formula; theory; remark; length of the reacting Rh–Cl bond in the first reactant [angstrom]; MBO of the reacting Rh–Cl bond in reactant 1; atomic charge of Rh in the first reactant from Hirshfeld population analysis [e]
protonolysis reaction RhCl3 + (CH3)3CNH2 → Rh((CH3)3CNH)Cl2 + HCl in the gas phase; ωB97X-D3(BJ); a ground state's spin is unsure; 2.16; 1.09; 0.47